Compound & Space group & System & Functional & Remark & Result \\
\hline
O3 Pb1 Ru1 & Pm-3m & - & DFT-PBE & - & mean atomic volume 12.7 Å³/atom \\
PtSiC & F-43m & - & DFT-PBEsol & - & mean atomic volume 13.3 Å³/atom \\
Pd1 Ti1 Zn2 & Fm-3m & +2.4% uniaxial strain along [110] & AM05 & - & D(E) averaged from about 0.2 eV below to about 0.2 eV above E$_F$ 0.493 states/eV per atom; ⟨v$_F$⟩ 3.137 10⁵ m/s; energy difference ΔE with respect to the unstrained lattice 3.672 meV/atom; longitudinal stress in uniaxial tension (+) or compression (−) 3.424 GPa \\
ZnGeO$_3$ (zinc metagermanate) & C2/c & +2.4% uniaxial strain along [001] & PET-OMat-S (machine-learned potential) & - & mean atomic volume 12.8 Å³/atom \\
hexagonal YAlO3 & P63/mmc & - & AM05 & doubtful: it includes the strain energy of another functional's geometry & relative energy vs. the Pm-3m polymorph -30.35 meV/atom \\
Co2 O8 P2 Sr1 & P-1 & - & PBE+U & - & mean atomic volume 14.1 Å³/atom \\
Al4 As2 Ga1 P3 & Imm2 & +3% biaxial strain in the (001) plane, other dimensions held & GFN1-xTB (tight binding) & - & energy difference ΔE with respect to the unstrained lattice 16.83 meV/atom; mean in-plane stress σ$_∥$ (positive = tensile) 3.855 GPa \\
Hf1 Se2 Te2 Ti1 & P3m1 & -1.5% biaxial strain in the (0001) plane & rev-vdW-DF2 & - & calculated band-gap energy 0.00 eV \\